DFT results

We ran r2SCAN on MnIrSi (Pnma, #62) and found that its maximum magnetic moment on an individual atom is 3.86 Bohr magnetons, its magnetization is 0.00 T, its abs((N_↑ − N_↓)/(N_↑ + N_↓)) at EF is 0.00 % and its min(E_non-FM) − EFM is -24 meV per magnetic atom. In experiments on it, the ordered moment is 3.8 μB (for Mn, non-collinear cycloidal magnetic structure, neutron scattering).
When AcCuO₃ (Pm3̄m, #221) is calculated with r2SCAN, the maximum magnetic moment on an individual atom is 0.66 Bohr magnetons, the magnetization is 0.00 T, the abs((N_↑ − N_↓)/(N_↑ + N_↓)) at EF is 0.00 % and the min(E_non-FM) − EFM is -43 meV per magnetic atom.
When FePdSnGeS₄ (P1, #1) is calculated with r2SCAN+rVV10, the maximum magnetic moment on an individual atom is 3.36 Bohr magnetons, the magnetization is 0.00 T, the abs((N_↑ − N_↓)/(N_↑ + N_↓)) at EF is 21 % and the min(E_non-FM) − EFM is -90 meV per magnetic atom.
When RuWO₅ (Pnna, #52) is calculated with r2SCAN+rVV10, the maximum magnetic moment on an individual atom is 1.00 Bohr magnetons, the magnetization is 0.00 T and the min(E_non-FM) − EFM is -50 meV per magnetic atom.